Formula, Space group, System, Method, Remark, Surface energy [J/m2]
tetragonal N4Ti4V, #87, "(001) slab, 6.3 Å thick film", vdW-DF-C09, doubtful: it includes the strain energy of another functional's geometry, 2.12